| compound | symmetry | theory | ΔHf [eV per atom] |
|---|---|---|---|
| In2GaP3 | P3m1, #156 | r²SCAN | -0.4 |